| formula | case | theory | remark | minimum P-Al distance from the solute [Å] | minimum P-Sc distance from the solute [Å] | minimum P-O distance from the solute [Å] | Bader charge of solute P [e] | Voronoi volume of the P solute [Å3] |
|---|---|---|---|---|---|---|---|---|
| P substituting for Al at the coincidence interface of Al3Sc(111) with O-terminated α-quartz SiO2(0001) | most stable site, one solute atom per 0.87 nm², matched at 3:4 surface cells, rotated by 30°, SiO2 strained by 1.7% and 1.7% | r2SCAN | an idealized interface, with no sites tried inside the SiO2; the partner has distorted; a lower structure may exist | 2.35 | 2.57 | 3.17 | -2.21 | 17.2 |